Relaxed structures from a DFT study of these cases, among others:
- the reaction Ga(C2H5)2* + F* + C2H6(g) → Ga(C2H5)3* + HF(g) at a top Ga atom (originally bonded to 5 F) on amorphous GaF3
- the reaction Ga(C2H5)3* → Ga vacancy + Ga(C2H5)3(g) at a top Ga atom (originally bonded to 5 F) on amorphous GaF3
- the reaction Ga* + 3 F* → Ga vacancy + GaF3(g) at a top Ga atom (originally bonded to 5 F) on amorphous GaF3
- the reaction Ga* + 3 F* + 3 C2H6(g) → Ga vacancy + Ga(C2H5)3(g) + 3 HF(g) at a top Ga atom (originally bonded to 5 F) on amorphous GaF3
- the vacancy left by removing a top Ga atom (originally bonded to 5 F) and 3 F on amorphous GaF3
- gaseous Ga(C2H5)3
- the reaction Ga(C2H5)2* + F* + Zn(C2H5)2(g) → Ga(C2H5)3* + ZnF(C2H5)(g) at a top Ga atom (originally bonded to 5 F) on amorphous GaF3
- the reaction Ga* + 3 F* + 3 Zn(C2H5)2(g) → Ga vacancy + Ga(C2H5)3(g) + 3 ZnF(C2H5)(g) at a top Ga atom (originally bonded to 5 F) on amorphous GaF3

They can include metastable forms and reference structures, such as a clean host or a free molecule. Learned potentials proposed many of the starting structures, and made any amorphous part.

A slab (C6F69Ga24H15), relaxed in r2SCAN+rVV10 with the first 37 atoms held:
114
Lattice="11.8 0 0 0 11.8 0 0 0 30" pbc="T T F"
F 5.499 10.3 6
F 2.721 4.565 6.251
F 8.123 4.655 6.911
F 0.906 1.278 6.956
F 5.497 5.391 7.026
F 10.036 0.454 7.3
F 3.39 7.111 7.346
F 7.75 7.463 7.412
Ga 3.699 5.171 7.524
F 10.577 3.028 7.555
Ga 5.578 10.918 7.602
F 7.37 11.511 7.599
F 5.22 0.968 7.843
Ga 7.06 5.948 7.872
F 0.721 6.88 7.936
F 3.733 10.646 8.024
Ga 11.488 1.407 8.189
F 8.195 2.291 8.338
F 4.308 3.477 8.263
Ga 9.163 3.945 8.331
F 10.085 5.64 8.307
F 1.759 9.291 8.547
Ga 8.721 0.465 8.625
Ga 2.305 7.481 8.839
F 2.752 1.047 8.898
F 10.232 8.165 8.928
F 5.935 9.578 8.884
F 2.911 5.622 9.138
F 5.808 6.727 9.138
F 9.158 10.447 9.086
Ga 2.246 11.035 9.052
F 0.512 11.544 9.05
Ga 4.396 1.905 9.258
F 7.716 4.903 9.253
Ga 11.276 6.661 9.362
F 0.51 2.511 9.515
F 10.194 1.097 9.606
F 3.773 8.161 9.838
F 0.271 5.067 9.907
F 9.883 3.655 10.026
F 6.008 2.428 10.086
F 4.815 0.256 10.228
F 7.683 0.468 10.239
F 1.047 7.47 10.23
Ga 5.662 8.213 10.238
F 7.632 8.213 10.318
Ga 9.287 9.07 10.276
F 3.547 2.773 10.665
F 2.813 10.696 10.795
Ga 11.551 3.549 10.899
F 10.131 6.681 10.879
F 10.909 9.174 11.184
F 5.335 9.654 11.38
Ga 6.865 1.581 11.51
F 1.587 1.122 11.647
F 6.073 4.618 11.649
F 8.232 2.757 11.732
F 1.434 3.773 11.738
F 3.102 5.872 11.705
F 5.471 7.13 11.757
F 8.762 10.093 11.752
Ga 4.411 11.209 11.874
F 11.09 2.12 12.019
F 6.19 0.031 12.315
Ga 2.727 2.556 12.348
F 10.791 4.534 12.291
F 11.185 11.374 12.324
F 8.406 5.625 12.471
F 3.881 1.056 12.629
Ga 4.795 5.54 12.647
F 0.27 6.754 12.594
Ga 10.199 6.237 12.831
F 2.304 8.271 12.831
F 6.164 2.479 12.959
Ga 10.293 9.796 12.96
Ga 0.333 0.973 13.087
F 3.845 3.848 13.072
Ga 7.435 4.113 13.11
Ga 2.025 6.432 13.143
F 9.621 8.021 13.063
F 3.686 10.343 13.323
F 1.604 2.238 13.816
F 0.156 9.271 13.754
F 3.819 6.51 13.913
F 1.478 11.481 13.937
F 6.081 5.237 13.969
Ga 1.967 9.705 13.983
F 1.554 5.229 14.304
H 9.477 3.71 14.44
F 9.555 10.502 14.379
F 11.018 1.164 14.526
H 8.293 2.348 14.606
F 10.24 5.884 14.554
C 8.44 3.433 14.661
H 7.824 0.183 15.171
H 11.781 3.907 15.336
F 2.377 9.162 15.567
C 7.935 4.049 15.969
H 8.114 5.123 15.972
Ga 10.241 2.107 16.09
H 6.866 3.881 16.101
C 7.726 0.479 16.216
H 7.075 1.352 16.279
C 11.584 3.48 16.321
H 0.69 2.926 16.596
H 7.222 11.458 16.73
C 9.093 0.732 16.848
H 9.706 11.628 16.772
H 8.427 3.645 16.864
H 10.45 5.202 17
C 11.284 4.585 17.331
H 0.349 5.244 17.425
H 8.991 0.966 17.913
H 11.054 4.193 18.325

A slab (C6F69Ga24H15), relaxed in r2SCAN+rVV10 with the first 37 atoms held:
114
Lattice="11.8 0 0 0 11.8 0 0 0 30" pbc="T T F"
F 5.499 10.3 6
F 2.721 4.565 6.251
F 8.123 4.655 6.911
F 0.906 1.278 6.956
F 5.497 5.391 7.026
F 10.036 0.454 7.3
F 3.39 7.111 7.346
F 7.75 7.463 7.412
Ga 3.699 5.171 7.524
F 10.577 3.028 7.555
Ga 5.578 10.918 7.602
F 7.37 11.511 7.599
F 5.22 0.968 7.843
Ga 7.06 5.948 7.872
F 0.721 6.88 7.936
F 3.733 10.646 8.024
Ga 11.488 1.407 8.189
F 8.195 2.291 8.338
F 4.308 3.477 8.263
Ga 9.163 3.945 8.331
F 10.085 5.64 8.307
F 1.759 9.291 8.547
Ga 8.721 0.465 8.625
Ga 2.305 7.481 8.839
F 2.752 1.047 8.898
F 10.232 8.165 8.928
F 5.935 9.578 8.884
F 2.911 5.622 9.138
F 5.808 6.727 9.138
F 9.158 10.447 9.086
Ga 2.246 11.035 9.052
F 0.512 11.544 9.05
Ga 4.396 1.905 9.258
F 7.716 4.903 9.253
Ga 11.276 6.661 9.362
F 0.51 2.511 9.515
F 10.194 1.097 9.606
F 3.772 8.161 9.838
F 0.269 5.067 9.907
F 9.881 3.652 10.027
F 6.01 2.429 10.083
F 4.814 0.257 10.227
F 7.684 0.469 10.238
F 1.046 7.469 10.231
Ga 5.662 8.214 10.236
F 7.632 8.211 10.317
Ga 9.286 9.07 10.276
F 3.549 2.777 10.664
F 2.812 10.697 10.795
Ga 11.548 3.547 10.9
F 10.125 6.682 10.879
F 10.905 9.176 11.191
F 5.334 9.654 11.379
Ga 6.865 1.582 11.509
F 1.587 1.124 11.644
F 8.232 2.753 11.746
F 1.432 3.773 11.738
F 6.071 4.624 11.652
F 3.097 5.874 11.698
F 5.47 7.131 11.755
F 8.755 10.09 11.751
Ga 4.412 11.208 11.874
F 11.092 2.122 12.029
F 6.19 0.031 12.312
Ga 2.731 2.559 12.345
F 10.788 4.534 12.289
F 11.178 11.379 12.336
F 8.399 5.619 12.481
F 3.879 1.054 12.627
Ga 4.789 5.546 12.646
F 0.262 6.757 12.592
Ga 10.191 6.236 12.829
F 2.289 8.279 12.81
F 6.146 2.479 12.949
Ga 10.28 9.799 12.966
Ga 0.342 0.973 13.087
F 3.839 3.857 13.073
Ga 7.42 4.11 13.122
Ga 2.019 6.439 13.13
F 9.616 8.021 13.068
F 3.688 10.338 13.321
F 1.617 2.237 13.816
F 0.145 9.28 13.766
F 3.812 6.527 13.902
F 1.488 11.48 13.933
F 6.069 5.247 13.972
Ga 1.964 9.702 13.974
F 1.555 5.247 14.307
H 9.451 3.64 14.442
F 9.528 10.512 14.373
F 11.064 1.17 14.554
F 10.234 5.876 14.551
H 8.214 2.345 14.672
C 8.402 3.424 14.683
H 11.786 3.966 15.307
F 2.366 9.146 15.557
H 8.616 0.343 15.943
H 8.113 5.171 15.932
C 7.949 4.095 15.98
Ga 10.329 2.135 16.122
H 6.89 3.916 16.167
C 11.642 3.54 16.301
H 0.772 3.009 16.538
C 9.153 0.752 16.8
H 10.688 11.005 16.787
H 8.488 3.735 16.866
H 10.488 5.229 17.025
C 11.357 4.641 17.317
H 0.405 5.327 17.363
H 8.425 1.192 17.484
C 9.969 11.446 17.479
H 9.314 10.638 17.81
H 11.191 4.251 18.324
H 10.51 0.01 18.355

A slab (C6F69Ga24H15), relaxed in r2SCAN+rVV10 with the first 37 atoms held:
114
Lattice="11.8 0 0 0 11.8 0 0 0 30" pbc="T T F"
F 5.499 10.3 6
F 2.721 4.565 6.251
F 8.123 4.655 6.911
F 0.906 1.278 6.956
F 5.497 5.391 7.026
F 10.036 0.454 7.3
F 3.39 7.111 7.346
F 7.75 7.463 7.412
Ga 3.699 5.171 7.524
F 10.577 3.028 7.555
Ga 5.578 10.918 7.602
F 7.37 11.511 7.599
F 5.22 0.968 7.843
Ga 7.06 5.948 7.872
F 0.721 6.88 7.936
F 3.733 10.646 8.024
Ga 11.488 1.407 8.189
F 8.195 2.291 8.338
F 4.308 3.477 8.263
Ga 9.163 3.945 8.331
F 10.085 5.64 8.307
F 1.759 9.291 8.547
Ga 8.721 0.465 8.625
Ga 2.305 7.481 8.839
F 2.752 1.047 8.898
F 10.232 8.165 8.928
F 5.935 9.578 8.884
F 2.911 5.622 9.138
F 5.808 6.727 9.138
F 9.158 10.447 9.086
Ga 2.246 11.035 9.052
F 0.512 11.544 9.05
Ga 4.396 1.905 9.258
F 7.716 4.903 9.253
Ga 11.276 6.661 9.362
F 0.51 2.511 9.515
F 10.194 1.097 9.606
F 3.777 8.166 9.837
F 0.265 5.069 9.919
F 9.884 3.667 10.018
F 6.009 2.432 10.088
F 4.848 0.258 10.236
F 7.696 0.463 10.249
F 1.046 7.472 10.229
Ga 5.666 8.222 10.235
F 7.632 8.219 10.325
Ga 9.299 9.073 10.284
F 3.525 2.74 10.672
F 2.818 10.72 10.795
Ga 11.552 3.538 10.913
F 10.124 6.697 10.88
F 10.925 9.186 11.179
F 5.35 9.672 11.377
Ga 6.853 1.553 11.489
F 5.964 4.663 11.5
F 8.175 2.837 11.64
F 3.038 5.924 11.717
F 8.774 10.113 11.741
F 1.531 1.13 11.805
F 1.426 3.777 11.764
F 5.454 7.146 11.763
Ga 4.402 11.208 11.882
F 11.048 2.12 11.971
F 6.209 0.049 12.345
F 10.776 4.556 12.286
Ga 2.706 2.541 12.381
F 8.378 5.614 12.386
F 11.239 11.37 12.372
F 3.932 1.07 12.609
Ga 4.728 5.563 12.61
F 0.251 6.784 12.608
Ga 7.339 4.164 12.82
Ga 10.2 6.254 12.827
F 6.222 2.546 12.943
F 2.288 8.3 12.855
F 3.869 3.874 13.023
F 9.621 8.045 13.042
Ga 10.316 9.828 12.958
Ga 1.997 6.478 13.189
Ga 0.25 1.052 13.287
F 3.703 10.341 13.333
F 0.14 9.279 13.82
F 1.767 2.303 13.931
F 6.118 5.174 13.856
F 3.83 6.515 13.92
Ga 1.96 9.731 14.029
F 1.525 11.49 14.032
F 8.365 3.586 14.22
F 9.517 10.551 14.343
H 9.921 1.132 14.449
F 1.522 5.305 14.373
F 10.121 5.895 14.538
H 7.637 0.738 14.769
C 10.897 1.466 14.821
H 10.984 2.561 14.862
H 5.804 2.339 15.52
F 2.396 9.082 15.57
C 7.605 1.13 15.789
Ga 8.858 2.615 15.894
H 11.509 4.448 15.906
H 11.181 11.486 16.014
H 5.495 0.707 16.096
C 11.301 0.764 16.116
C 6.184 1.551 16.173
H 7.969 0.321 16.427
H 0.539 0.979 16.37
H 9.165 4.917 16.653
C 11.182 4.189 16.912
H 10.696 1.068 16.979
C 9.668 4.004 16.985
H 6.129 1.919 17.2
H 11.722 3.3 17.238
H 11.487 5.014 17.56
H 9.345 3.805 18.012

A slab (C6F69Ga24H15), relaxed in r2SCAN+rVV10 with the first 37 atoms held:
114
Lattice="11.8 0 0 0 11.8 0 0 0 30" pbc="T T F"
F 5.499 10.3 6
F 2.721 4.565 6.251
F 8.123 4.655 6.911
F 0.906 1.278 6.956
F 5.497 5.391 7.026
F 10.036 0.454 7.3
F 3.39 7.111 7.346
F 7.75 7.463 7.412
Ga 3.699 5.171 7.524
F 10.577 3.028 7.555
Ga 5.578 10.918 7.602
F 7.37 11.511 7.599
F 5.22 0.968 7.843
Ga 7.06 5.948 7.872
F 0.721 6.88 7.936
F 3.733 10.646 8.024
Ga 11.488 1.407 8.189
F 8.195 2.291 8.338
F 4.308 3.477 8.263
Ga 9.163 3.945 8.331
F 10.085 5.64 8.307
F 1.759 9.291 8.547
Ga 8.721 0.465 8.625
Ga 2.305 7.481 8.839
F 2.752 1.047 8.898
F 10.232 8.165 8.928
F 5.935 9.578 8.884
F 2.911 5.622 9.138
F 5.808 6.727 9.138
F 9.158 10.447 9.086
Ga 2.246 11.035 9.052
F 0.512 11.544 9.05
Ga 4.396 1.905 9.258
F 7.716 4.903 9.253
Ga 11.276 6.661 9.362
F 0.51 2.511 9.515
F 10.194 1.097 9.606
F 3.778 8.166 9.836
F 0.265 5.069 9.918
F 9.883 3.668 10.018
F 6.009 2.433 10.087
F 4.851 0.258 10.234
F 1.046 7.473 10.228
Ga 5.667 8.223 10.234
F 7.697 0.462 10.25
F 7.634 8.22 10.325
Ga 9.302 9.074 10.286
F 3.524 2.742 10.669
F 2.819 10.721 10.796
Ga 11.552 3.537 10.912
F 10.128 6.701 10.885
F 10.927 9.186 11.184
F 5.351 9.673 11.376
Ga 6.851 1.553 11.488
F 5.963 4.671 11.489
F 8.173 2.839 11.636
F 3.036 5.933 11.721
F 1.53 1.133 11.808
F 1.425 3.777 11.765
F 5.455 7.151 11.764
F 8.776 10.105 11.75
Ga 4.403 11.209 11.881
F 11.044 2.116 11.962
F 6.211 0.049 12.344
F 10.775 4.554 12.284
Ga 2.709 2.545 12.38
F 8.384 5.617 12.392
F 11.237 11.372 12.38
F 3.936 1.072 12.601
Ga 4.726 5.569 12.606
F 0.257 6.783 12.612
Ga 7.332 4.17 12.804
Ga 10.21 6.25 12.837
F 6.217 2.552 12.937
F 2.293 8.301 12.861
F 3.873 3.88 13.015
Ga 10.323 9.826 12.964
F 9.632 8.041 13.059
Ga 2.001 6.479 13.201
Ga 0.25 1.059 13.289
F 3.708 10.344 13.334
F 6.121 5.183 13.846
F 0.146 9.277 13.825
F 1.79 2.303 13.936
F 3.837 6.517 13.925
Ga 1.966 9.735 14.031
F 1.525 11.491 14.032
F 8.35 3.588 14.214
F 1.53 5.307 14.385
F 9.532 10.554 14.355
H 9.951 1.112 14.518
F 10.14 5.873 14.545
H 7.658 0.636 14.671
C 10.924 1.515 14.827
H 10.943 2.612 14.803
F 2.407 9.087 15.571
C 7.513 1.058 15.669
H 6.503 1.483 15.686
Ga 8.724 2.566 15.861
H 11.391 11.637 16.117
C 11.409 0.926 16.15
H 8.299 5.573 16.28
H 0.629 1.247 16.365
H 10.424 4.287 16.469
H 6.943 10.982 16.595
H 8.665 11.305 16.665
C 7.683 11.773 16.732
H 10.795 1.23 17.006
C 9.531 3.924 16.981
C 8.547 5.074 17.216
H 7.557 0.368 17.742
H 7.62 4.742 17.69
H 9.842 3.464 17.922
H 8.996 5.824 17.871
